Calculated properties

Formula  Symmetry  Method  Remark  Formation energy [eV/atom]
LaRu$_2$Ga$_2$B  P4/mmm, no. 123  MS2  -  -0.62
Hf$_4$AlC$_2$Se  P$\bar{6}$m2, no. 187  PBEsol  -  -0.99
Sr$_2$Mg$_2$Pd$_2$Sn$_3$Ge  C2, no. 5  PET-OMat-S (machine-learned potential)  -  -0.57
ZrPdP  P-62m  PET-OMat-S (machine-learned potential)  -  -1.10
WCr$_2$O$_8$  P$\bar{3}$m1, no. 164  HSE06  doubtful: it includes the strain energy of another functional's geometry  -1.55
Cd3MgS3Te  R3m  PET-OMAD-S (machine-learned potential)  -  -0.71
Cd2Si2PSbAs2  C2  r²SCAN  -  -0.15
Rb$_3$PSe$_4$  I$\bar{4}$3m, no. 217  PET-OMAD-S (machine-learned potential)  -  -0.82
CdScAsSe  R3m, no. 160  RPA@r²SCAN  -  -0.87
InAl2NSb2  Cm  SevenNet-0 (machine-learned potential)  -  -0.23
SrMg$_6$Y  P4/mmm, no. 123  PET-MAD-S 1.6 (machine-learned potential)  -  -0.01
ZrTaC$_2$  P4mm, no. 99  optB88-vdW  doubtful: it includes the strain energy of another functional's geometry  -0.91
HfAuAl  P63/mmc  PBEsol  -  -0.57
PtPd$_2$Al  P4/mmm, no. 123  PET-MAD-S 1.6 (machine-learned potential)  -  -0.69
Na2CaSnBr6  R3  PBEsol  -  -1.59
Hf$_2$V$_3$Mn  R$\bar{3}$m, no. 166  AM05  -  -0.15